compound, symmetry, method, remark, formation energy per atom [eV atom⁻¹], experiment
SnPb2S3, I4/mmm, GGA-PBE, -, -0.51, -
trigonal Mg3ICl5, P31m, r2SCAN+rVV10, -, -2.07, -
triclinic SiGeS4O12, P-1, SevenNet-l3i5 (machine-learned potential), -, -1.34, -
1T-platinum(IV) selenide, -, LDA, doubtful: it includes the strain energy of another functional's geometry, -0.41, -
huanzalaite (magnesium wolframate), -, GGA-PBEsol, doubtful: it includes the strain energy of another functional's geometry, -2.56, formation enthalpy = -1516 kJ/mol (298 K)
monoclinic Mg2CdZn2O5, Cm, GGA-PBEsol, -, -1.87, -
alpha-NaFeO2-type potassium bismuth disulfide, -, r2SCAN+SOC, doubtful: it includes the strain energy of another functional's geometry, -0.86, -
rhombohedral Ti5C2N3, R-3m, LDA, doubtful: it includes the strain energy of another functional's geometry, -1.71, -